DFT results

| crystal | space group | case | method | DOS within ~0.4 eV of E_F [states/eV per atom] |
|---|---|---|---|---|
| Mg5Sc4 | #139 | indium at the magnesium position (In_Mg) (next to 8 Mg and 4 Sc), doped with 20% indium | WC | 0.930 |